| compound | symmetry | case | method | remark | result |
|---|---|---|---|---|---|
| GaSF | P3m1 | - | r²SCAN+D3(BJ) | - | electron effective mass 0.28 electron masses |
| ordered Ge1.25Si1.75C | Pm | -1% uniaxial strain parallel to [001] | r2SCAN | - | computed band gap 0.00 eV |
| Ni3Co3Ru | R3m | - | r2SCAN | - | volume 11.3 Å³ per atom |
| CoPdAs | Pnma | - | LDA | - | transverse speed of sound in a polycrystal 2.522 km/s; elastic Debye temperature 361.1 K |
| CdSiCl6 | R-3 | - | PBEsol | - | elastic constant C33 74.78 GPa; elastic constant C44 20.02 GPa; Poisson's ratio (Hill average) 0.269; longitudinal speed of sound in a polycrystal 4.092 km/s; transverse speed of sound in a polycrystal 2.301 km/s; elastic Debye temperature 273.5 K |
| ordered Cs0.5K0.5CaBi | P4mm | - | LDA | - | electron effective mass 0.16 electron masses |
| PtPdGe | P63mc | - | r2SCAN | - | lattice constant a 4.091 Å; lattice constant c 6.631 Å; density 12.93 g/cm³; mean distance to the nearest neighbour 2.508 Å; shortest distance from Pt to its first shell of neighbours 2.487 Å; longest distance from Pt to its first shell of neighbours 2.931 Å |
| CuYF6 | R-3 | - | SevenNet-l3i5 (machine-learned potential) | - | lowest optical phonon at the zone centre (negative if imaginary) 80.63 cm⁻¹ |
| InAg2SbSe4 | Cmme | - | HSE06 | doubtful: it includes the strain energy of another functional's geometry | formation energy -0.30 eV per atom |
| AlCr2V3 | P4/mmm | - | PBEsol | - | bulk modulus 197 GPa |
| MoB3 | R-3m | - | HSEsol | - | density of states within about 0.2 eV of the Fermi level 0.091 states/eV per atom |
| Ag2TeCl6 | R3 | R3 order with 33% unlike pairs | rev-vdW-DF2 | - | formation energy -0.60 eV per atom |